Calculated properties

1. ferroelectric orthorhombic hafnium oxide, point defect N_O, charge +3, at a 3-fold site of O, C1 symmetry, atom: the defect's N, with 2 O and 3 Hf as neighbours: r²SCAN single-atom spring constant k_max along the stiffest direction with all other atoms clamped 33.1 eV/Å², second-largest eigenvalue of the single-atom Hessian (all other atoms frozen) 24.9 eV/Å², on-site IFC (softest axis, other atoms fixed) 11.9 eV/Å²
2. β-silicon carbide, point defect Siᵢ, 3C polytype, charge +4, Td symmetry, atom: the defect's Si, with 4 C and 6 Si as neighbours: r²SCAN single-atom spring constant k_max along the stiffest direction with all other atoms clamped 32.4 eV/Å², second-largest eigenvalue of the single-atom Hessian (all other atoms frozen) 32.3 eV/Å², on-site IFC (softest axis, other atoms fixed) 32.2 eV/Å²